Formula; System; Functional; Remark; Shift of the vacuum level from the unmodified surface (against the potential deep in the slab) [eV]
otherwise clean, siloxane-terminated (0001) surface of α-quartz SiO₂ at an adsorbed HCl coverage of 4.9 nm⁻²; 1.44 nm² supercell; r2SCAN+rVV10; a rebuilt layer, which a real surface needn't reach; -0.66
OH-terminated a-InGaZnO₄ with 1.7 HF/nm² adsorbed (rearranged structure); 1.16 nm² supercell; r2SCAN+rVV10; "a rebuilt layer, which a real surface needn't reach; one patch of a glass that a learned potential made"; 0.01
Si(100)-(2×1), with one H on each dimer atom, after replacing 6.8 H per nm² by F; 1.18 nm² cell; RPBE//r2SCAN+rVV10; r2SCAN+rVV10 missed its lab check on level shifts; 1.51
reconstructed, initially clean β-Si₃N₄(0001) slab with 3 Cl substituted for each of 4.0 N atoms per nm²; 1.50 nm² supercell; r2SCAN+rVV10; a rebuilt layer, which a real surface needn't reach; 0.81
hydroxylated α-Al₂O₃(0001) with 15.3 bridging OH/nm², after adsorption of 2.9 HF/nm²; 1.37 nm² supercell; RPBE//r2SCAN+rVV10; a rebuilt layer, which a real surface needn't reach; 0.87
(111) surface of cubic bixbyite In₂O₃, initially clean, following adsorption of 0.6 HBr nm⁻²; 1.78 nm² supercell; RPBE//r2SCAN+rVV10; -; -0.01
fluorinated wurtzite ZnO(0001), with 5.6 bridging F per nm², after adsorbing 1.8 HF per nm²; 1.08 nm² cell; RPBE//r2SCAN+rVV10; "a rebuilt layer, which a real surface needn't reach; the polar slab has an unscreened field"; -0.46
4H-SiC(0001), with one H on each top Si atom, after adsorbing 8.1 H per nm²; 0.98 nm² supercell; r2SCAN+rVV10; "a rebuilt layer, which a real surface needn't reach; on the hexagonally stacked one of this polytype's two terraces; this method missed its lab check on level shifts"; -0.43
hydroxylated m-HfO₂(001) (7.6 bridging OH/nm²) after adsorption of 1.9 HF/nm²; 1.05 nm² supercell; HSE06//r2SCAN+rVV10; -; -0.19
β-Ga₂O₃(010) prehydroxylated to 5.8 terminal and 5.8 bridging OH per nm² and then modified by exchanging 0.7 OH per nm² for Br; 1.37 nm² supercell; rev-vdW-DF2//r2SCAN+rVV10; -; 0.31
hydroxylated m-ZrO₂(1̄11) (4.5 bridging OH nm⁻²) after exchange of 1.5 OH nm⁻² for Br; 1.33 nm² supercell; HSE06//r2SCAN+rVV10; -; 0.74
hydroxylated anatase TiO₂ (001) slab, 4.7 terminal OH per nm², 0.8 OH per nm² replaced by Br; 1.28 nm² supercell; r2SCAN+rVV10; a rebuilt layer, which a real surface needn't reach; 0.32
initially bare Si0.5Ge0.5(100), with buckled dimers (p(2×2)), after adsorbing 9.8 Br per nm²; 1.23 nm² supercell; rev-vdW-DF2//r2SCAN+rVV10; "a rebuilt layer, which a real surface needn't reach; one random arrangement of the alloy; r2SCAN+rVV10 missed its lab check on level shifts"; 0.22
Ge(100) slab with F surface coverage of 1.6 atoms per square nanometre, built from the bare p(2×2) surface with buckled dimers; 1.28 nm² supercell; RPBE//r2SCAN+rVV10; r2SCAN+rVV10 missed its lab check on level shifts; 0.56
initially unpassivated InP(110) with hydrogen adsorbed to an areal density of 5.4 atoms/nm²; 1.47 nm² supercell; HSE06//r2SCAN+rVV10; r2SCAN+rVV10 missed its lab check on level shifts; -0.28
single-layer MoS₂ with 8.6 adsorbed O atoms per nm²; 1.40 nm² supercell; HSE06//r2SCAN+rVV10; a rebuilt layer, which a real surface needn't reach; 1.31
AlN(0001), with NH2 on three in four of the top Al atoms and NH3 on the rest, after replacing 1.0 NH2 per nm² by Br; 1.00 nm² cell; HSE06//r2SCAN+rVV10; the polar slab has an unscreened field; 0.61
initially unpassivated GaAs(110) with chlorine adsorbed to an areal density of 13.3 atoms/nm²; 1.35 nm² supercell; rev-vdW-DF2//r2SCAN+rVV10; "a rebuilt layer, which a real surface needn't reach; r2SCAN+rVV10 missed its lab check on level shifts"; 1.87
HCl-covered GaN(101̄0) (2.0 HCl/nm², initially bare); 0.99 nm² supercell; r2SCAN+rVV10; -; 0.80